Computed values

formula	system	method	remark	transition level above valence band of amorphous InGaZnO4 (+2/0) [eV]
an O vacancy with added S near the interface of amorphous SiO2 on amorphous InGaZnO4	1.6 Å into the amorphous SiO2 from interface 1	HISS	one site in one model; the same calculation in HSE06 missed its lab check	1.48